Compound	System	Method	Remark	Energy of the heaped or upright form less the flat-lying form [eV]
2-atom Ag cluster on CH3-terminated Si(111), with one CH3 per top-layer Si atom	unreacted with the surface	HSE06+D3(BJ)//r2SCAN+rVV10	the same calculation in r2SCAN+rVV10 missed its lab check; may include a change of the surface itself; the flat form may be barely stable, or a saddle	-0.05
a 5-atom Cu cluster on Ru(0001), with a quarter layer of O in hcp hollows (2×2)	unreacted with the surface	DFT-PBEsol	the same calculation in r2SCAN+rVV10 missed its lab check; rests on an intact structure that is metastable against reacting with the surface	0.61
a 6-atom Al cluster on TiN(111), with a full layer of NH in the places of the next N	unreacted with the surface	r2SCAN+rVV10	this method missed its lab check; an idealized termination	-2.26
6-atom rhodium cluster adsorbed on the α-cristobalite SiO2(101) surface bearing 2.4 trimethylsiloxy and 2.4 OH groups per nm²	unreacted with the surface	r2SCAN+rVV10	this method missed its lab check; may include a change of the surface itself; an atom lies within the surface; the flat form isn't level	-2.13
In_3 on α-Al2O3(0001) with 15.3 μ-OH per nm² (hydroxylated surface)	unreacted with the surface	r2SCAN+rVV10	this method missed its lab check	0.07